Computed values

CsI2 in C2/m, #12 / AM05 / calculated energy band gap: 1.7 eV
CsRbHCl in R3m, #160, biaxial ε∥ = +0.8%, (0001) plane / r²SCAN / V/N: 35 Å^3/atom
In2SSe2 in Cc, #9 / optB88-vdW / CBM effective mass: 0.15 m_e
Z-phase TaCrN / HSE / calculated energy band gap: 0.0 eV
In2ScAlAs4 in R3m, #160 / GGA-PBEsol / wavenumber of the lowest-lying optical phonon at the Brillouin zone centre (negative if imaginary): 26.94 cm-1
BaPbWO6 in P312, #149 / r²SCAN / wavenumber of the lowest-lying optical phonon at the Brillouin zone centre (negative if imaginary): 28.71 cm-1 / average ε∞: 4.521 / static refractive index n(0) averaged over directions: 2.126
Ta2WSiC4 in P3m1, #156, biaxial ε∥ = +1.6%, (0001) plane / GGA-PBEsol (remark: without LO-TO splitting) / maximum zone-center phonon frequency (no LO-TO splitting): 706 cm-1
MgPtCu4 in F-43m, #216 / EAM (force field) / V/N: 14 Å^3/atom